Within LAK ΔSCF on r2SCAN geometries, a metal with a share of the trapped electrons at an O vacancy holding one H (charge -1; with two electrons trapped on metals) in amorphous mixed oxide of indium, gallium and zinc in the atomic proportions 4:1:1 (remark: not checked against measurements; a learned potential made the glass; without the cell's charged background, about 0.2 eV higher per unit of positive charge; most sites may ionize in a larger cell; some sites aren't minima in HSE06; some sites include a lasting rearrangement of the glass; most sites are probably less stable than at charge +1) is found to have a Ga 2p BE shift vs. the defect-free film's Ga mean (average of 9 Ga sites) of -0.43 eV, a minimum Ga 2p core-level binding-energy shift over 9 Ga sites (relative to the Ga mean in the defect-free film) of -0.69 eV, an E_b(Ga 2p, highest of 9 Ga sites) − E_b(Ga 2p, defect-free film mean) of -0.08 eV, an In 3d BE shift vs. the defect-free film's In mean (average of 33 In sites) of -0.28 eV, a minimum In 3d core-level binding-energy shift over 33 In sites (relative to the In mean in the defect-free film) of -0.82 eV and an E_b(In 3d, highest of 33 In sites) − E_b(In 3d, defect-free film mean) of 0.27 eV.